Simulation summary

Within r2SCAN+rVV10, Se4SnTi (C2/m, No. 12) is found to have a density of states within about 0.2 eV of the Fermi level of 0.280 states/eV per atom.

Sr4RhAg3 (R-3m) (on the lattice of Ca4RhAg3) was studied in r²SCAN, where its density of states within about 0.2 eV of the Fermi level equals 0.492 states/eV per atom, its shear modulus (Hill average) equals 24.03 GPa, its Young's modulus (Hill average) equals 64.89 GPa, its elastic constant C11 equals 108.1 GPa, its elastic constant C12 equals 58.91 GPa and its elastic constant C13 equals 49.93 GPa.

LiNbPt2 (P4/mmm, No. 123) was studied in DFT-LDA, where its density of states within about 0.2 eV of the Fermi level equals 0.577 states/eV per atom and its mean Fermi velocity equals 5.817 10⁵ m/s.

Within SOGGA, Co5PdNi2 (R3m) (at 10 GPa) is found to have a density of states within about 0.2 eV of the Fermi level of 1.165 states/eV per atom, a spin polarisation near the Fermi level of -71.89 % and a largest spin moment on one atom of 1.702 μB.

Al2LaLi3 (P6/mmm, No. 191) (-0.5% uniaxial strain along [11-20]) was studied in SOGGA (remark: doubtful: the cells may differ in a second way, such as a distortion that only some of them made, so their differences needn't come from the stated change), where its density of states within about 0.2 eV of the Fermi level equals 0.725 states/eV per atom.

Within GGA-PBEsol, CNVZr (R3m, No. 160) (+1% uniaxial strain along [0001]) is found to have a density of states within about 0.2 eV of the Fermi level of 0.429 states/eV per atom, a mean Fermi velocity of 4.115 10⁵ m/s, an energy relative to the unstrained cell of 1.315 meV/atom and a uniaxial stress, positive in tension of 4.082 GPa.

Within rev-vdW-DF2, S6TaW2 (Cm, No. 8) (+0.8% uniaxial strain along [010]) is found to have a density of states within about 0.2 eV of the Fermi level of 0.321 states/eV per atom, an energy relative to the unstrained cell of 0.677 meV/atom and a uniaxial stress, positive in tension of 1.633 GPa.

Within r²SCAN, AsSe5Zr4 (C2/m, No. 12) is found to have a density of states within about 0.2 eV of the Fermi level of 0.394 states/eV per atom.

Within HSE, NiCuIn2 (P-6m2) is found to have a density of states within about 0.2 eV of the Fermi level of 0.371 states/eV per atom.

AlInPSb (P2_1/m, No. 11) (+2% biaxial strain in the (001) plane, other dimensions held) was studied in GGA-PBEsol, where its density of states within about 0.2 eV of the Fermi level equals 0.313 states/eV per atom, its energy relative to the unstrained cell equals 7.486 meV/atom and its mean in-plane stress, positive in tension equals 2.510 GPa.

Within MN12-SX, wolfram (Fd-3m, No. 227) (+2.25% biaxial strain in the (001) plane, other dimensions held) is found to have a density of states within about 0.2 eV of the Fermi level of 0.914 states/eV per atom.

S4Se2V2W (P-6m2, No. 187) (on the lattice of WTa2S4Se2) was studied in mBEEF, where its density of states within about 0.2 eV of the Fermi level equals 0.155 states/eV per atom, its spin polarisation near the Fermi level equals 55.73 % and its largest spin moment on one atom equals 1.270 μB.

Within BEEF-vdW, AlNNb2 (P6_3/mmc, No. 194) (+2.4% biaxial strain in the (10-10) plane, other dimensions held) is found to have a density of states within about 0.2 eV of the Fermi level of 0.308 states/eV per atom.

Within r2SCAN+D3(BJ), ReS4Ti (R3m, No. 160) is found to have a density of states within about 0.2 eV of the Fermi level of 0.708 states/eV per atom.

Within AM05, MnP2W (P6_3/mmc, No. 194) is found to have a density of states within about 0.2 eV of the Fermi level of 0.500 states/eV per atom and a largest spin moment on one atom of 1.527 μB.

Within optB86b-vdW, Ta2RhTe6 (C2/m) is found to have a density of states within about 0.2 eV of the Fermi level of 0.547 states/eV per atom.

CoFeGaRu (F-43m, No. 216) was studied in GGA-PBEsol, where its density of states within about 0.2 eV of the Fermi level equals 0.737 states/eV per atom, its mean Fermi velocity equals 2.086 10⁵ m/s, its spin polarisation near the Fermi level equals 31.97 % and its largest spin moment on one atom equals 2.739 μB.

Within r²SCAN, CaPdCuGa2 (I-4m2) (at 2.5 GPa) is found to have a density of states within about 0.2 eV of the Fermi level of 0.449 states/eV per atom.

GePt4Te5 (R-3m, No. 166) was studied in r²SCAN, where its density of states within about 0.2 eV of the Fermi level equals 0.458 states/eV per atom.

Within GGA-PBEsol, CoFeMn2Ni2 (P3m1, No. 156) (+3% shear strain between [11-20] and [1-100]) is found to have a density of states within about 0.2 eV of the Fermi level of 1.450 states/eV per atom, a spin polarisation near the Fermi level of -23.34 %, a largest spin moment on one atom of 3.089 μB, an energy relative to the unstrained cell of 2.599 meV/atom and a shear stress of 2.472 GPa.

Within TASK, GeMo2Se6 (C2/m, No. 12) is found to have a density of states within about 0.2 eV of the Fermi level of 0.232 states/eV per atom.

AlGa3Ta4 (Pmm2, No. 25) (+1.5% uniaxial strain along [001]) was studied in PBEsol+SOC, where its density of states within about 0.2 eV of the Fermi level equals 0.226 states/eV per atom.

Within GGA-PBEsol, Al3Ir2 (I4/mmm, No. 139) (on the lattice of Co2Al3) is found to have a density of states within about 0.2 eV of the Fermi level of 0.568 states/eV per atom.

Within rev-vdW-DF2, Hf3SSe3Te2 (Cm, No. 8) (-1.5% uniaxial strain along [010]) is found to have a density of states within about 0.2 eV of the Fermi level of 0.157 states/eV per atom, an energy relative to the unstrained cell of 1.637 meV/atom and a uniaxial stress, positive in tension of -1.228 GPa.

Mo3W4 (R-3m, No. 166) (+2.4% biaxial strain in the (0001) plane) was studied in HSE, where its density of states within about 0.2 eV of the Fermi level equals 0.382 states/eV per atom, its energy relative to the unstrained cell equals 30.09 meV/atom and its mean in-plane stress, positive in tension equals 12.24 GPa.

Within GGA-PBEsol, Ag7Cu (R-3m, No. 166) (-3% biaxial strain in the (0001) plane, other dimensions held) is found to have a density of states within about 0.2 eV of the Fermi level of 0.252 states/eV per atom and a mean in-plane stress, positive in tension of -10.38 GPa.

CCaRu (P4/nmm, No. 129) (at 6 GPa) was studied in AM05, where its density of states within about 0.2 eV of the Fermi level equals 0.531 states/eV per atom.

Within HSE, InOSc3 (Pm-3m, No. 221) (+1.5% uniaxial strain along [111]) is found to have a density of states within about 0.2 eV of the Fermi level of 0.511 states/eV per atom.

NbRuCoPt (Pmmm) (+3% biaxial strain in the (001) plane, other dimensions held) was studied in BEEF-vdW, where its density of states within about 0.2 eV of the Fermi level equals 0.936 states/eV per atom, its mean Fermi velocity equals 3.107 10⁵ m/s, its energy relative to the unstrained cell equals 40.59 meV/atom and its mean in-plane stress, positive in tension equals 14.21 GPa.

C2NbZr (P4/mmm, No. 123) was studied in GGA-PBEsol, where its density of states within about 0.2 eV of the Fermi level equals 0.312 states/eV per atom and its mean Fermi velocity equals 6.752 10⁵ m/s.

Within optPBE-vdW, Ga3GeRh4 (R3, No. 146) (on the lattice of Co4Ga3Ge) is found to have a density of states within about 0.2 eV of the Fermi level of 0.456 states/eV per atom.

Within GGA-PBEsol, HfCrAl6 (P4/mmm) is found to have a density of states within about 0.2 eV of the Fermi level of 0.403 states/eV per atom, a spin polarisation near the Fermi level of 3.99 %, a largest spin moment on one atom of 1.877 μB, a magnetocrystalline anisotropy (positive for an easy axis) of 0.041 meV/atom, a magnetocrystalline anisotropy per volume (positive for an easy axis) of 0.425 MJ/m³ and an orbital moment of the most magnetic element of -0.005 μB.